crystal & space group & system & theory & remark & maximum PM-phase persistent d-shell moment [Bohr magnetons] & instantaneous d-shell moment (maximum over sites) [Bohr magnetons] \\
\hline
WCrO$_{4}$ & No. 65 & (010) facet, 13.4 Å film & PBEsol+DMFT & not the ground state & 3.602 & 3.718 \\